Computed values

Q: What does DFT (r2SCAN) give for Mo₃Rh₄ (Immm, no. 71)?
A: The imaginary part of the interband dielectric function at 0.5 eV is 103, the imaginary part of the interband dielectric function at 0.75 eV is 65, the imaginary part of the interband dielectric function at 1 eV is 63, the imaginary part of the interband dielectric function at 1.25 eV is 52, the imaginary part of the interband dielectric function at 1.5 eV is 54 and the imaginary part of the interband dielectric function at 2 eV is 41.